DFT results

Formula, Space group, System, Method, Result
CuPt-ordered InGaP2, R3m, -, "AMSET without the carriers' screening of phonons (r2SCAN's bands fitted to HSE06's, with spin-orbit coupling)", "fraction of electron scattering due to polar phonons in the pure crystal at 300 K 92 %; n-type power factor anisotropy at 300 K (AMSET, best-axis peak over worst-axis value at the same doping) 1.8; AMSET-calculated best-axis power factor (PF) at 300 K, maximized over electron concentration 7.7 μW/(cm K²); electrical conductivity σ calculated with AMSET for 10¹⁹ cm⁻³ electron doping at 300 K 761 S/cm; AMSET-calculated mobility at 300 K for an electron concentration of 10¹⁹ cm⁻³ 475 cm²/(V s)"
CdInAsS, R3m, -, "AMSET without the carriers' screening of phonons (r2SCAN's bands fitted to HSE06's, with spin-orbit coupling)", "fraction of electron scattering due to polar phonons in the pure crystal at 300 K 97 %; n-type power factor anisotropy at 300 K (AMSET, best-axis peak over worst-axis value at the same doping) 1.1; AMSET-calculated best-axis power factor (PF) at 300 K, maximized over electron concentration 4.1 μW/(cm K²); electrical conductivity σ calculated with AMSET for 10¹⁹ cm⁻³ electron doping at 300 K 700 S/cm; AMSET-calculated mobility at 300 K for an electron concentration of 10¹⁹ cm⁻³ 437 cm²/(V s)"
Sn2Cd2SbP3, "C2, no. 5", -, "AMSET without the carriers' screening of phonons (r2SCAN's bands fitted to HSE06's, with spin-orbit coupling)", "fraction of electron scattering due to polar phonons in the pure crystal at 300 K 95 %; n-type power factor anisotropy at 300 K (AMSET, best-axis peak over worst-axis value at the same doping) 1.2; AMSET-calculated best-axis power factor (PF) at 300 K, maximized over electron concentration 9.0 μW/(cm K²); electrical conductivity σ calculated with AMSET for 10¹⁹ cm⁻³ electron doping at 300 K 1521 S/cm; AMSET-calculated mobility at 300 K for an electron concentration of 10¹⁹ cm⁻³ 949 cm²/(V s)"
MgAs2Te2Se2, "R-3m, no. 166", -, "AMSET without the carriers' screening of phonons (r2SCAN's bands fitted to HSE06's, with spin-orbit coupling)", "fraction of electron scattering due to polar phonons in the pure crystal at 300 K 93 %; n-type power factor anisotropy at 300 K (AMSET, best-axis peak over worst-axis value at the same doping) 288.8; AMSET-calculated best-axis power factor (PF) at 300 K, maximized over electron concentration 5.1 μW/(cm K²); electrical conductivity σ calculated with AMSET for 10¹⁹ cm⁻³ electron doping at 300 K 246 S/cm; AMSET-calculated mobility at 300 K for an electron concentration of 10¹⁹ cm⁻³ 153 cm²/(V s)"
cubic SnBaO3, "Pm-3m, no. 221", -, "AMSET (r2SCAN's bands fitted to HSE06's, with spin-orbit coupling)", "fraction of electron scattering due to polar phonons in the pure crystal at 300 K 97 %; n-type power factor anisotropy at 300 K (AMSET, best-axis peak over worst-axis value at the same doping) 1.0; AMSET-calculated best-axis power factor (PF) at 300 K, maximized over electron concentration 2.9 μW/(cm K²); electrical conductivity σ calculated with AMSET for 10¹⁹ cm⁻³ electron doping at 300 K 326 S/cm; AMSET-calculated mobility at 300 K for an electron concentration of 10¹⁹ cm⁻³ 203 cm²/(V s)"
ordered Bi2Se1.5S1.5, "Pmc21, no. 26", -, "AMSET without the carriers' screening of phonons (r2SCAN's bands fitted to HSE06's, with spin-orbit coupling)", "fraction of electron scattering due to polar phonons in the pure crystal at 300 K 97 %; n-type power factor anisotropy at 300 K (AMSET, best-axis peak over worst-axis value at the same doping) 2.7; AMSET-calculated best-axis power factor (PF) at 300 K, maximized over electron concentration 6.5 μW/(cm K²); electrical conductivity σ calculated with AMSET for 10¹⁹ cm⁻³ electron doping at 300 K 34 S/cm; AMSET-calculated mobility at 300 K for an electron concentration of 10¹⁹ cm⁻³ 21 cm²/(V s)"
ordered In0.4Al0.6Sb, "C2, no. 5", "temperature: 300, bands: hse06, carriers: electrons, doping: 19", "AMSET (r2SCAN's bands fitted to HSE06's, with spin-orbit coupling)", fraction of electron scattering due to polar phonons in the pure crystal at 300 K 76 %; polar optical phonon scattering rate of electrons in the pure crystal at 300 K 6.8 per ps; AMSET thermopower at n = 10¹⁹ cm⁻³ and T = 300 K -225 μV/K
SnAl2ZnAs4, "I-4, no. 82", "temperature: 300, bands: hse06, carriers: electrons, doping: 19", "AMSET (r2SCAN's bands fitted to HSE06's, with spin-orbit coupling)", fraction of electron scattering due to polar phonons in the pure crystal at 300 K 87 %; polar optical phonon scattering rate of electrons in the pure crystal at 300 K 8.5 per ps; AMSET thermopower at n = 10¹⁹ cm⁻³ and T = 300 K -181 μV/K
CuTeCl5, "P4/n, no. 85", -, "AMSET without the carriers' screening of phonons (r2SCAN's bands fitted to HSE06's, with spin-orbit coupling)", "fraction of electron scattering due to polar phonons in the pure crystal at 300 K 95 %; n-type power factor anisotropy at 300 K (AMSET, best-axis peak over worst-axis value at the same doping) 81.4; AMSET-calculated best-axis power factor (PF) at 300 K, maximized over electron concentration 15.0 μW/(cm K²); electrical conductivity σ calculated with AMSET for 10¹⁹ cm⁻³ electron doping at 300 K 18 S/cm; AMSET-calculated mobility at 300 K for an electron concentration of 10¹⁹ cm⁻³ 11 cm²/(V s)"